Calculations on the (10-12) surface of YHf2N3 (space group P-3m1) with the study of a molecule's splitting in DFT (r²SCAN, on a path from the gas that only a learned potential relaxed) (remark: on (10−12)) yield a barrier to splitting gaseous H2O in r2SCAN of 0.00 eV.
Calculations on the ordered NiGe0.25Si0.75 (012) surface (space group P2_1/m) with DFT (r2SCAN) (remark: on (012), with the saddle 0.16 eV below the gas) yield a barrier to splitting gaseous H2O in r2SCAN of 0.00 eV.
With DFT (r2SCAN), we obtain for the (10-11) surface of 9R-BaMnO3 (space group R-3m) (remark: on (10−11), with the saddle 0.85 eV below the gas) a barrier to splitting gaseous H2O in r2SCAN of 0.00 eV.
With DFT (r2SCAN), we obtain for the Hf2TiN (103) surface (space group Immm) (remark: on (103), with the saddle 0.69 eV below the gas) a barrier to splitting gaseous H2O in r2SCAN of 0.00 eV.
With DFT (r2SCAN), we obtain for the LiRu2B2 (100) surface (space group P4/mbm) (remark: on (100), with the saddle 0.10 eV below the gas) a barrier to splitting gaseous H2O in r2SCAN of 0.00 eV.
Calculations on the Zr2Ni3Si (10-10) surface (space group P6_3/mmc) with DFT (r2SCAN) (remark: on (10−10), with the saddle 1.05 eV below the gas) yield a barrier to splitting gaseous H2O in r2SCAN of 0.00 eV.
With DFT (r2SCAN), we obtain for the HfNb6Mo2 (310) surface (space group C2/m) (remark: on (310), with the saddle 0.61 eV below the gas) a barrier to splitting gaseous H2O in r2SCAN of 0.00 eV.
Calculations on the (010) surface of TiCoB3 (space group Cmcm) with DFT (r2SCAN) (remark: on (010), O next to Co, H to B) yield a barrier to splitting gaseous H2O in r2SCAN of 0.40 eV, a barrier to splitting adsorbed H2O in r2SCAN of 1.08 eV and a transition-state energy for splitting H2O in r2SCAN of 0.4 eV.
Calculations on the SrSb2 (10-2) surface (space group P2_1/m) with DFT (r2SCAN) (remark: on (10−2), with the saddle 0.48 eV below the gas) yield a barrier to splitting gaseous H2O in r2SCAN of 0.00 eV.
Calculations on the Li5Ga4 (0001) surface (space group P-3m1) with DFT (r2SCAN) (remark: on (0001), with the saddle 0.28 eV below the gas) yield a barrier to splitting gaseous H2O in r2SCAN of 0.00 eV.
With DFT (r2SCAN), we obtain for the TiPd5Si (112) surface (space group P4/mmm) (remark: on (112), with the saddle 0.55 eV below the gas) a barrier to splitting gaseous H2O in r2SCAN of 0.00 eV.
Calculations on the (11-21) surface of UCoAl (space group P-62m) with DFT (r2SCAN) (remark: on the UCo side of (11−21)) yield a barrier to splitting gaseous H2O in r2SCAN of 0.00 eV.
Calculations on the ZrNi3Si2 (11-3) surface (space group C2/m) with DFT (r2SCAN) (remark: on (11−3), with the saddle 0.61 eV below the gas) yield a barrier to splitting gaseous H2O in r2SCAN of 0.00 eV.
With DFT (r2SCAN), we obtain for the (130) surface of HfTi2AlN (space group Cmcm) (remark: on (130), with the saddle 0.82 eV below the gas) a barrier to splitting gaseous H2O in r2SCAN of 0.00 eV.
Calculations on the TiCo4Ga3 (110) surface (space group Im-3m) with DFT (r2SCAN) (remark: on the TiCo2Ga side of (110), with the saddle 0.51 eV below the gas) yield a barrier to splitting gaseous H2O in r2SCAN of 0.00 eV.
Calculations on the Ta2Nb2Ru (11-20) surface (space group R-3m) with DFT (r2SCAN) (remark: on (11−20), with the saddle 0.54 eV below the gas) yield a barrier to splitting gaseous H2O in r2SCAN of 0.00 eV.
With DFT (r2SCAN), we obtain for the LaNi4Pt (110) surface (space group F-43m) (remark: on (110), with the saddle 0.75 eV below the gas) a barrier to splitting gaseous H2O in r2SCAN of 0.00 eV.
With DFT (r2SCAN), we obtain for the (10-10) surface of ZrTa2AlC2 (space group P63/mmc) (remark: on (10−10), with the saddle 0.41 eV below the gas) a barrier to splitting gaseous H2O in r2SCAN of 0.00 eV.
With DFT (r2SCAN), we obtain for the B2 GdCd (110) surface (remark: on (110), with the saddle 0.42 eV below the gas) a barrier to splitting gaseous H2O in r2SCAN of 0.00 eV.
With DFT (r2SCAN), we obtain for the HfCo3Si2 (100) surface (space group C2/m) (remark: on the second side of (100), with the saddle 0.65 eV below the gas) a barrier to splitting gaseous H2O in r2SCAN of 0.00 eV.
With DFT (r2SCAN), we obtain for the YZr3N4 (100) surface (space group Pm-3m) (remark: on the ZrN side of (100), with the saddle 0.61 eV below the gas) a barrier to splitting gaseous H2O in r2SCAN of 0.00 eV.
With DFT (r2SCAN), we obtain for the (001) surface of Ta5Rh (space group C2/m) (remark: on the Ta side of (001), with the saddle 0.76 eV below the gas) a barrier to splitting gaseous H2O in r2SCAN of 0.00 eV.
With DFT (r2SCAN), we obtain for the TiPd3In (110) surface (space group P4/mmm) (remark: on (110), with the saddle 1.03 eV below the gas) a barrier to splitting gaseous H2O in r2SCAN of 0.00 eV.
Calculations on the (001) surface of Ta2W5Mo5 (space group C2/m) with DFT (r2SCAN) (remark: on the TaWMo side of (001), with the saddle 0.37 eV below the gas) yield a barrier to splitting gaseous H2O in r2SCAN of 0.00 eV.
With DFT (r2SCAN), we obtain for the La3Mg3Ru2 (001) surface (space group P4/mmm) (remark: on the La side of (001), with the saddle 0.40 eV below the gas) a barrier to splitting gaseous H2O in r2SCAN of 0.00 eV.
With DFT (r2SCAN), we obtain for the Zr4Ni2N (111) surface (space group Fd-3m) (remark: on the ZrNi side of (111), with the saddle 0.98 eV below the gas) a barrier to splitting gaseous H2O in r2SCAN of 0.00 eV.
Calculations on the (10-10) surface of hcp Sc (space group P63/mmc) with DFT (r2SCAN) (remark: on (10−10), with the saddle 0.98 eV below the gas) yield a barrier to splitting gaseous H2O in r2SCAN of 0.00 eV.
With DFT (r2SCAN), we obtain for the Ta3Si2N (221) surface (space group P4_132) (remark: on the SiN side of (221), with the saddle 0.84 eV below the gas) a barrier to splitting gaseous H2O in r2SCAN of 0.00 eV.
With DFT (r2SCAN), we obtain for the Hf2Ti3N4 (10-13) surface (space group P-3m1) (remark: on (10−13), with the saddle 0.53 eV below the gas) a barrier to splitting gaseous H2O in r2SCAN of 0.00 eV.
Calculations on the Zr2TiN (103) surface (space group Immm) with the study of a molecule's splitting in DFT (r²SCAN, on a path from the gas that only a learned potential relaxed) (remark: on (103)) yield a barrier to splitting gaseous H2O in r2SCAN of 0.00 eV.
Calculations on the (130) surface of Ti3ZnN (space group Cmcm) with DFT (r2SCAN) (remark: on (130), with the saddle 0.67 eV below the gas) yield a barrier to splitting gaseous H2O in r2SCAN of 0.00 eV.
With DFT (r2SCAN), we obtain for the hexagonal RhB (10-12) surface (remark: on (10−12), with the saddle 0.03 eV below the gas) a barrier to splitting gaseous H2O in r2SCAN of 0.00 eV.